First-principles data

optB88-vdW//rev-vdW-DF2 predicts that AlH(CH3)2 adsorbed on Al-terminated θ-CuAl2(001) precovered with 2.2 acac per nm² (1.83 nm² cell, acac: acetylacetonate) (remark: the same calculation in rev-vdW-DF2 missed its lab check on clean surfaces; the surface itself rearranges; the layer rearranges into a lower form than its reference) has an adsorption energy (negative values indicate binding) of -1.46 eV.

rev-vdW-DF2 gives MoHCp(CO)3 adsorbed on Mo(110) (remark: this method missed its lab check; some starts fell apart, so it may be short-lived) an adsorption energy (negative values indicate binding) of -5.47 eV and a formation energy taking Mo(s), CH₄(g), H₂O(g) and H₂(g) as the reference states of 5.91 eV.

rev-vdW-DF2 predicts that adsorbed HI on bare Ru(0001) (molecular adsorption, coverage 0.99 nm⁻²) (remark: the same calculation in r2SCAN+rVV10 missed its lab check; at best metastable, as a reacted form is lower in r2SCAN+rVV10) has an E_ads (negative for stable adsorption) of -0.78 eV.

HSE06-D3//r²SCAN+rVV10 gives TaCl5 adsorbed on fluorinated monoclinic HfO2(-111), with 18.3 F per nm² (coverage 0.76 per nm², intact) (remark: not checked against measurements; partly dissociated, with a bond stretched by over 18%; the surface is metastable, as it has a lower form; a bond of the surface opens) an E_ads (negative for stable adsorption) of -1.39 eV.